First-principles data

crystal & space group & system & method & result \\
\hline
Ta3SnS6 & P63/mcm & neutral Ta-on-Sn antisite, 40-atom cell & DFT (LDA) & average nearest-neighbor outward relaxation at the defect site -0.372 Å; largest displacement of a host atom 0.497 Å \\
YAgF4 & R-3m & Ca substituting for Y, 1 in 4 & DFT-PBE & net μ_spin per cell 1 μ_B; highest spin moment of any atom 0.192 μ_B \\